Computed values

Task: estimate the PBEsol on r2SCAN geometries result for potassium diffusion via vacancies in nickel monosilicide (space group Pnma) (Si-site species + V_Si pair, cell setting with b < a < c) (remark: not checked against measurements; an upper bound; activation energies built on it missed their lab check).
Answer: migration barrier (along [010]) 1.19 eV, upper bound on the migration barrier (in all three dimensions) 2.30 eV and top of the highest hop in which the guest moves (above the lowest guest-vacancy pair) 0.34 eV

Task: estimate the r²SCAN result for an O atom (bonded to 2 In and 1 Ga; 2.85 Å from the defect) at interstitial H (charge -1; as H on metal; nearest metals Zn at 1.7 Å, In at 1.8 Å, Ga at 2.8 Å, In at 3.3 Å and In at 3.4 Å) in amorphous InGaZnO_x (In/Ga/Zn molar ratio 4/1/1) (remark: not checked against measurements; a learned potential made the glass; usually not the lowest form at this charge; without the cell's charged background, about 0.2 eV higher per unit of positive charge; with the core hole its sign may differ).
Answer: initial-state O 1s binding-energy shift (relative to its element's mean in the defect-free film) -0.34 eV and initial-state O 1s binding-energy shift (relative to the same atom without the defect) -0.02 eV